[RPBE//rev-vdW-DF2] reaction BN(C(CH3)(NCH(CH3)2))(CH(CH3)2)* → iPr-amd* + B* on Co(0001), iPr-amd: N,N'-diisopropylacetamidinate (remark: not checked against measurements): ΔE_rxn (species adsorbed separately) = 1.76 eV
[LAK on r2SCAN geometries] amorphous In2O3 (a-In2O3), O atom (bonded to 3 In; to 4 In without the defect; 3.05 Å from the defect) at interstitial H (charge -1; as a hydroxyl; nearest metals In at 2.6 Å, In at 2.7 Å, In at 2.8 Å, In at 2.9 Å and In at 2.9 Å) (remark: such values missed their lab check; a learned potential made the glass; it may ionize in a larger cell; metals trap two of the electrons, and in HSE06 such forms are almost never as stable as charge +1; includes a lasting rearrangement of the glass): ¹⁷O quadrupolar coupling constant C_Q = 3.77 MHz
[TASK] germanium dangling bond backed by three germanium atoms near the interface between nitrided GeO2 and (001) germanium, 0.9 Å into the Ge from interface 2 (remark: one site in one model; shallow levels aren't counted): Fermi-level-independent charge state within the band gap of Ge = -1 e
[one-shot HSE06 on r2SCAN+rVV10 orbitals and geometries] freestanding (001)-oriented brookite (Pbca) TiO2 film 6 cation layers thick, indexed on a 9.2 × 5.4 × 5.1 Å cell, with 2 × (O replaced by NH) on each face per 50 Å² cell (remark: not checked against measurements; these methods wrongly put other TiO2 phases below rutile): energy relative to the bulk rutile (P42/mnm) phase and free NH3 and H2O at 0 K = 373.4 meV per cation, bulk transformation energy from rutile (P42/mnm) to the polymorph from which the slab was cut = -42.7 meV per cation
[r2SCAN+rVV10//rev-vdW-DF2] reaction acac* → CH3C(CH)O* + CH3CO* on Ru(10-15), acac: acetylacetonate (remark: the same calculation in rev-vdW-DF2 missed its lab check): reaction barrier measured from the adsorbed reactant = 0.73 eV
[DFT-PBEsol] Σ55 (9-52)[11-2] symmetric tilt grain boundary in bcc Mo (remark: the same calculation in r2SCAN missed its lab check): EGB = 2.174 J/m²
[ωB97M-V//r2SCAN+rVV10] bare α-Al2O3(0001), reaction Al* + NbCl5(g) → [1 Nb in Al's place, with 2 Cl adsorbed]* + AlCl3(g) at a top Al atom (originally bonded to 3 O), 1.37 nm² cell (remark: not checked against measurements): reaction energy of the conversion = -2.37 eV
[rev-vdW-DF2] Ta(N(CH3)2)5(ad) → Ta(N(CH3)2)4(ad) + N(CH3)2(ad) on TaSi2(10-12) (Si-terminated) (remark: this method missed its lab check): reaction barrier measured from the adsorbed reactant = 0.46 eV, transition-state energy referenced to the vapour-phase reactant = -0.52 eV
[r2SCAN+rVV10] vacant Te site in free-standing monolayer 2H-WTe2 (remark: not checked against measurements): energy of formation when neutral, from solid tellurium = 2.50 eV
[DFT-r2SCAN] diffusion of the Ni vacancy along the coincidence interface of NiAl(110) with Ru(0001), matched at 8:15 surface cells, rotated by 30°, Ru strained by -0.2% and -2.2% (remark: this method missed its lab check; an idealized interface; may depend on the cell's width): [1-10] migration barrier = 1.78 eV, minimum migration barrier over directions, relative to the bulk value = -1.01 eV, migration barrier in the easiest direction minus the bulk's, plus the segregation energy = -1.44 eV
[B2GP-PLYP-D3(BJ)//ωB97X-D3(BJ)] the gas-phase dissociative electron attachment e⁻ + MoH(CO)5 → Mo(CO)5⁻ + H (remark: not checked against measurements): thermodynamic threshold energy at 0 K = -0.59 eV
[ωB97M-V//ωB97X-D3(BJ)] gaseous PbF4, name: lead tetrafluoride (remark: not checked against measurements): first vertical ionization energy = 14.81 eV, adiabatic ionization potential = 13.53 eV, vertical electron affinity = 3.22 eV, adiabatic electron affinity = 4.01 eV, vertical photodetachment energy of the anion = 4.83 eV
[transition-state theory on optB88-vdW//r2SCAN+rVV10] clean W(110) surface, reaction HfI4 → HfI3* + I* at a full inhibitor layer of butylphosphonic acid (bound by BuPO3H2 → PC4H10O3* + ½ H2; 5.4 per nm²), less one molecule per cell,, 1.48 nm² cell, gas at 10 Pa (remark: not checked against measurements; from a constrained structure, not a true saddle; the inhibitors move aside, over an unknown barrier; the product can fall back, so it assumes a further step that takes 1 s; the reference layer relaxed to a lower form; the top may be a constrained point on the way into the layer; with estimated vibrations): common logarithm of the net per-site reaction rate in s⁻¹ at 150 °C, competition from other reactions ignored = -20.4, common logarithm of the net per-site reaction rate in s⁻¹ at 250 °C, competition from other reactions ignored = -19.3, common logarithm of the net per-site reaction rate in s⁻¹ at 350 °C, competition from other reactions ignored = -18.5
[rev-vdW-DF2] elementary step Zn(C2H5)* → Zn* + C2H5* on the (111) surface of nickel: breaking Zn-C bond distance at the TS = 2.18 Å, magnitude of the TS imaginary frequency with the slab atoms held fixed = 149 1/cm, total net Bader charge of the adsorbed species in the TS geometry = 0.16 e, ΔZPE‡ (forward) = -0.06 eV
[DFT-r2SCAN] m-zirconium(IV) oxide, B_Zr defect (remark: this charge state isn't settled): B local moment for q = +2 (PAW sphere) = -0.01 μ_B
[transition-state theory on ωB97M-V//r2SCAN+rVV10] amorphous Si3N4 with 4.3 NH2 and 4.3 NH per nm², 1-hexene adsorbed, 1.16 nm² cell, gas at 10 Pa (remark: not checked against measurements; one patch of a glass that a learned potential made; the slab has a lower form): log10 of the fractional coverage of physisorbed or chemisorbed intact molecules in equilibrium with the gas at 250 °C, not counting reactions = -6.5